r2SCAN predicts that Al1 Ni1 Yb1(10-10) surface (P-62m) (film 17.1 angstroms in thickness) (remark: doubtful) has a density of states within about 0.2 eV of the Fermi level of 1.671 states/eV per atom.

WC predicts that Ta1 Ti1 W2(010) surface (Imm2) (film 4.5 angstroms in thickness) has a density of states within about 0.2 eV of the Fermi level of 1.296 states/eV per atom.

PBEsol predicts that Ca3Ni8In (R3m) has a bulk modulus of 118 GPa.

HSE06 gives lanthanum platinum borocarbide(100) surface (I4/mmm) (film 3.8 angstroms in thickness) (remark: doubtful: it includes the strain energy of another functional's geometry) a surface energy of 1.71 J/m².

HSE06 predicts that neutral Te_Se (site 2 of 3) in Se5 Te1 Y4 (C2/m) (30-atom supercell) has a calculated widest gap near the Fermi level of 0.757 eV and a calculated gap between filled and empty levels of 0.757 eV.

r2SCAN gives neutral V_Pt (9-fold site) in Ca1 P1 Pt3 (Pm) (30-atom supercell) a density of states within about 0.4 eV of the Fermi level of 0.425 states/eV per atom.

r2SCAN+D3(BJ) predicts that a two-dimensional crystal of Al2 Se5 (C2/m) (number of layers: 2) has an electron affinity of 3.89 eV.

r2SCAN+SOC predicts that In1 S1 Se1 Zr1(11-20) surface (R3m) (film 7.2 angstroms in thickness) has a work function of 4.13 eV.